DFT results

* Ta2NbMo6 (C2/m): HSE06 density of electronic states g(E) within roughly 0.2 eV on either side of the Fermi level 0.400 states/eV per atom
* NiAs-type NbS (P63/mmc), external pressure of 7.5 GPa: HSE06 density of electronic states g(E) within roughly 0.2 eV on either side of the Fermi level 0.521 states/eV per atom, mean magnitude of the group velocity on the Fermi surface 6.746 10⁵ m/s
* LaScP2 (R-3m): WC density of electronic states g(E) within roughly 0.2 eV on either side of the Fermi level 0.145 states/eV per atom
* Rh7Tl (Fm-3m): LDA density of electronic states g(E) within roughly 0.2 eV on either side of the Fermi level 1.146 states/eV per atom
* Ag2CuAl3 (P4/mmm), lattice fixed to that of Rh2CuAl3: PBEsol density of electronic states g(E) within roughly 0.2 eV on either side of the Fermi level 0.273 states/eV per atom, elastic constant C11 171.7 GPa, elastic constant C12 234.9 GPa, elastic constant C13 217.1 GPa, elastic constant C33 190.0 GPa, elastic constant C44 51.08 GPa
* La2Hg6SiGe (Amm2), lattice fixed to that of La2Zn6SiGe: HSE06 density of electronic states g(E) within roughly 0.2 eV on either side of the Fermi level 0.171 states/eV per atom
* TlFeSe2 (C2/m), -3% uniaxial deformation along [010]: v2-sregTM (remark: not the ground state; doubtful) density of electronic states g(E) within roughly 0.2 eV on either side of the Fermi level 0.768 states/eV per atom
* Nb2AlC MAX phase (P63/mmc): optPBE-vdW density of electronic states g(E) within roughly 0.2 eV on either side of the Fermi level 0.412 states/eV per atom